{"formula": "InAs", "sg": "F-43m, no. 216", "case": "90° partial dislocation of Shockley type, Burgers vector 1/6⟨112⟩, line along ⟨110⟩, glide plane (111), core structure: glide set, with the single-period reconstruction, dipole array with cores 21 Å apart", "xc": "r2SCAN", "remark": "not checked against measurements", "prelogarithmic factor Kb²/4π [eV/Å]": 0.126, "excess volume per unit length, mean of the As and In cores [Å³/Å]": -0.5}
{"formula": "Ge", "sg": "Fd-3m", "case": "perfect screw dislocation, Burgers vector 1/2⟨110⟩, line along ⟨110⟩, lowest core structure found, dipole array with cores 20 Å apart", "xc": "r2SCAN", "remark": "not checked against measurements", "prelogarithmic factor Kb²/4π [eV/Å]": 0.419, "ΔV/L of the dislocation [Å³/Å]": 3.6}
{"formula": "AlAs", "sg": "F-43m, no. 216", "case": "interstitial-type Frank partial dislocation, 1/3⟨111⟩ partial dislocation, line along ⟨110⟩, fault in the (111) plane, core configuration of lowest energy found, periodic dipoles with 19 Å between cores", "xc": "r2SCAN", "remark": "not checked against measurements", "prelogarithmic factor Kb²/4π [eV/Å]": 0.333, "excess volume per unit length, mean of the Al and As cores [Å³/Å]": 1.4}
{"formula": "GaSb", "sg": "F-43m", "case": "90° Shockley partial, Burgers vector 1/6⟨112⟩, line along ⟨110⟩, glide plane (111), core structure: glide set, with the single-period reconstruction, dipole array with cores 21 Å apart", "xc": "r2SCAN", "remark": "not checked against measurements", "prelogarithmic factor Kb²/4π [eV/Å]": 0.142, "excess volume per unit length, mean of the Ga and Sb cores [Å³/Å]": -0.1}